DFT results

Crystal  System  Method  Remark  Result
bare (-111) surface of monoclinic HfO2  surface Hf atom (bonded to 6 O, and to C of the adsorbate; 0.9 Å below the adsorbate-free surface's top heavy atom) beside intact adsorbed AlMe2Cl, coverage 0.76 per nm²  r2SCAN ΔSCF on r2SCAN+rVV10 geometries  its lab check passed, but had no case like this; less sure for a transition metal in a compound  binding energy offset of the hafnium 4f7/2 photoemission peak from the substrate's own peak 0.19 eV; ΔBE_initial(Hf 4f7/2) vs. substrate peak 0.13 eV; core-hole screening contribution to the Hf 4f7/2 BE shift relative to the substrate signal 0.06 eV
HF-assisted B–F bond hydrolysis in aqueous [B(OH)2F-F]⁻  3 further explicit waters, etchant at 1 mol/L, dissociative path  LC-ωPBE-D3(BJ)/SMD//B3LYP-D4  this method missed its lab check; the change with temperature is unreliable  log10 of the per-bond transition state theory rate in s⁻¹ at 80 °C in 1 M etchant 0.9
bare (111)-oriented copper surface  N atom (bonded to 2 H and C, and to Cu of the surface) of intact adsorbed MeNH2, coverage 1.14 per nm²  r2SCAN+rVV10  -  nitrogen–hydrogen bond length 1.02 Å; nitrogen–carbon bond length 1.48 Å; d(N–Cu_surf) 2.08 Å; height z (z = 0 at the top heavy atom of the adsorbate-free surface) 2.2 Å
Mo (110), bare  reaction [C4H9S]* + MoOCl4 → Cl* + [C4H9S]MoOCl3* at a full inhibitor layer of butanethiol (bound by BuSH → C4H9S* + ½ H2; 5.9 per nm²), 1.54 nm² cell  optB88-vdW//r2SCAN+rVV10  not checked against measurements; the top may be a constrained point on the way into the layer  ΔETS (vs. separated reactants) 0.37 eV